DFT results

According to PET-OMat-S (machine-learned potential), a mercury substitutional on gallium (next to 8 Ir and 4 V) in VIr4Ga3 [C2/m, monoclinic] (1 out of 12) has a substitution energy of 2.2 eV.
According to PBEsol, a copper substitutional on palladium in TiPdZn2 [F-43m, cubic] (1 out of 8) has a density of electronic states g(E) within roughly 0.4 eV on either side of the Fermi level of 0.426 states/eV per atom.
According to r2SCAN, Cs2AsPS6 [Imm2, orthorhombic] has a Debye temperature from elastic wave velocities of 135.3 K.
According to GAM, a neutral Mo interstitial in K2Mo3As3 [P-6m2] (32-atom cell, from the pure elements) (remark: doubtful: it includes the strain energy of another functional's geometry) has an E_form of 3.1 eV.
At the PBEsol level, a neutral In-on-La antisite in La2Pt3Zn4In [P-4m2] (30-atom cell, from the pure elements) shows an E_form of 2.2 eV.
At the r2SCAN-L level, HfCoAl2 [P4/mmm, tetragonal] shows a density of electronic states g(E) within roughly 0.4 eV on either side of the Fermi level of 0.574 states/eV per atom, a spin polarisation near the Fermi level of -4.95 % and a largest atomic spin magnetic moment of 0.659 μB.
According to HSE06, a (110) surface slab of ThAu2In (thickness of about 12 Å, with substitution of the outermost Au by Ag) has an E_vac − EF of 3.9 eV.
According to PBEsol, NaHgPbSb [F-43m, cubic] has a bulk modulus K of 38 GPa.